[ωB97M-V/SMD//B3LYP-D4 with no outer waters] aqueous conversion of [Co(H2O2)(O2)(H2O)4]⁺ (octahedral, quintet, ligand bound by 1 O and 1 OH, protonated at O and coordinated O) to [Co(HO2)2(H2O)4]⁺ (octahedral, singlet, ligand bound by 2 O, protonated at O ×2), balanced by liquid water; ligand, in any protonation state: peroxide (remark: not checked against measurements; a ligand is largely a radical, so the oxidation state is only formal): standard Gibbs energy change (ΔG°, 25 °C) = 65.5 kJ mol⁻¹
[harmonic transition-state theory on r2SCAN+rVV10//rev-vdW-DF2] the reaction Al(CH3)3* → Al(CH3)2* + CH3* on Al-terminated θ-CuAl2(001) precovered with 1.6 dmap per nm², 1.83 nm² cell, dmap: 1-dimethylamino-2-propoxide (remark: the same calculation in rev-vdW-DF2 missed its lab check on clean surfaces' barriers; the layer rearranges into a higher form than its reference, and a lower one may exist; may be too fast, as any rise to the separated fragments isn't counted): 200 °C forward rate constant, log10(k/s⁻¹) = 11.2, 300 °C forward rate constant, log10(k/s⁻¹) = 11.5, 400 °C forward rate constant, log10(k/s⁻¹) = 11.7, decadic logarithm of the reactive sticking coefficient at 300 °C in the absence of blocking by the layer = 0.0
[r2SCAN-D4//ωB97X-D3(BJ)] gas-phase dissociative ionization e⁻ + MeNHNH2 → CH3NNH2 + H⁺ + 2 e⁻, parent molecule: methylhydrazine: thermochemical onset at 0 K = 16.66 eV
[HSE06 on r2SCAN+rVV10 geometries] Fe-doped polar orthorhombic Hf0.5Zr0.5O2 (Pca2₁) with Fe on 18.8% of cation sites and charge-compensating vacancies on 4.69% of O sites, zero pressure, single Hf13Zr13Fe6O61 SQS realization, uniform (no nucleation or domain walls) switching via Pbcm with through-plane O displacement past the cations (remark: not checked against measurements; an electronic state is unsure): ΔE_sw (switching barrier) = 168.2 meV per formula unit
[DFT-LDA] Zn/W co-substituted Pca2₁ ZrO2 (Zn on 3.12% of cation sites, W on 3.12% of cation sites), stress-free, one Zr30ZnWO64 SQS, monodomain, 1 = long axis, 3 = polarization direction with fluorite as the nonpolar reference (remark: not checked against measurements): d33 = -3.4 pm/V, d31 = -1.9 pm/V, d32 = -2.8 pm/V, d15 = -2.4 pm/V, d24 = 9.0 pm/V, film piezoelectric modulus d33,f under substrate clamping, along c = -5.05 pm/V
[LAK with a full core hole on r2SCAN geometries] amorphous 1:3:2 indium-gallium-zinc oxide, O atom (neighbours Ga at 1.88 Å (which has 5 O), Zn at 1.91 Å (4 O), Ga at 2.00 Å (5 O), In at 2.19 Å (6 O)), defect-free quenched configuration #3, spectral broadening 1 eV, measured ZnO peak used as the energy calibration standard (remark: such values missed their lab check; a learned potential made the glass): onset energy of the oxygen K-edge NEXAFS spectrum at the 0.25 Mb level = 532.99 eV, O K-edge XAS centroid (528–548 eV) = 538.99 eV, energy of the 1st of 2 peaks in the oxygen K-edge X-ray absorption spectrum = 535.2 eV, hν at the 2nd of 2 O K-edge absorption maxima = 541.1 eV
[harmonic transition-state theory on optB88-vdW//rev-vdW-DF2] cleavage of SiI3CH2CHCH2* into CH2CHCH2* and SiI3* on δ-Ni2Si(100) terminated by Ni (axis convention b < a < c) (remark: the same calculation in rev-vdW-DF2 missed its lab check on barriers; only an estimate, as no saddle converged): 200 °C forward rate constant, log10(k/s⁻¹) = 8.7, 300 °C forward rate constant, log10(k/s⁻¹) = 9.6, 400 °C forward rate constant, log10(k/s⁻¹) = 10.2, log10 of the reverse rate coefficient in s⁻¹ per surface site at 300 °C, for unit coverages of the reacting species = -1.0, log10 of the reactive uptake coefficient per gas-surface collision at T = 300 °C = 0.0
[HSE06 ΔSCF] HfO2 on Al2O3 (both amorphous), O atom (bonded to 1 Al at 1.88 Å and 2 Hf at 2.05 to 2.16 Å; 2.8 Å from the defect's centre; 1.7 Å into the amorphous HfO2 from the interface) at an O vacancy (charge +2; 3.1 Å into the amorphous HfO2 from the interface) in a stack (remark: atoms' shifts narrowly missed their lab check; one small model of the interface): ΔBE(O 1s) vs. the interior mean of defect-free amorphous HfO2 = 1.35 eV
[r2SCAN molecular dynamics] Si(111) with an on-top H monolayer (one per top Si) plus an additional 0.9 HCl per nm², recoil ejection of SiCl from the surface, single trajectory, recoil energy 9.623 eV, whole SiCl group kicked along the outward surface normal, 3 Si–Si bonds to the surface, group's Si atom 2.24 Å below the topmost atom, 1.15 nm² cell, 0 K: height gain of the SiCl after 124.09 fs = 3.52 Å
[PBE0-D3(BJ)//ωB97X-D3(BJ)] the gas-phase dissociative electron attachment e⁻ + RuCpEt → RuEt⁻ + Cp (remark: not checked against measurements): thermochemical onset at 0 K = 3.46 eV
[PBE0-D3(BJ)//ωB97X-D3(BJ)] gas-phase electron-impact dissociative ionization e + HfFCl2 → HfCl2⁺ + F + 2e (remark: not checked against measurements): thermochemical onset at 0 K = 14.16 eV
[HSE06 (partly with r2SCAN force constants) + T-matrix and Boltzmann transport] zinc-blende Ge0.5Si0.5 (#216), ruthenium substituting for germanium, ordered host, 1×10²⁰ defects per cm³ in charge state 0 (remark: the same calculation in r2SCAN missed its lab check; from a small supercell, whose images affect the defect strongly; the real, disordered material conducts heat much less well): lattice thermal conductivity suppression (1 − κ_L/κ_L,0) at 300 K = 38 %, defect contribution to the thermal resistivity at 300 K = 4.7 m K/kW
[r2SCAN with a full core hole] amorphous In-Zn oxide (In:Zn = 1:3), O atom (neighbours Zn at 1.85 Å (which has 4 O), Zn at 1.86 Å (4 O), In at 2.02 Å (6 O); 3.45 Å from the defect) at an O vacancy (charge +2; the missing O was bonded to 4 Zn; nearest metals Zn at 2.4 Å, Zn at 2.5 Å, Zn at 2.6 Å, Zn at 2.6 Å and Zn at 3.3 Å) (remark: such values missed their lab check; a learned potential made the glass; includes a lasting rearrangement of the glass): O K-edge absorption onset shift relative to the same atom without the defect = -0.58 eV, O K-edge XAS spectral centroid relative to that of the same atom in the absence of the defect = 0.10 eV
[B3LYP-D4/C-PCM] first transition state in the aqueous cleavage of the Si-C bond of SiF-CH2 at a corner of the cage Si4(CH2)6, whose other corners bear H (a cluster model of SiC) by OH⁻, 3 further explicit waters, etchant at 1 mol/L, associative path; at this point: Si-O forms: Si–C distance to the leaving group = 1.881 Å, modulus of the imaginary frequency ω_i = 158 cm-1, forming Si–O bond distance = 2.300 Å, angle of the bond being formed to the leaving-group bond = 83 deg
[HSE] wurtzite CdS (P63mc), P on S's site: d_NN(P–S) at q = +3 = 2.17 Å, P dopant offset from the lattice site at q = +3 = 2.22 Å, d_NN(P–S) at q = +1 = 2.20 Å, P dopant offset from the lattice site at q = +1 = 0.92 Å, d_NN(P–Cd) at q = 0 = 2.50 Å, P dopant offset from the lattice site at q = 0 = 0.07 Å
[PBE0-D3(BJ)//ωB97X-D3(BJ)] gas-phase dissociative attachment (e + Ti(NH3) → NH3 + Ti⁻) (remark: not checked against measurements): thermochemical onset at 0 K = 0.40 eV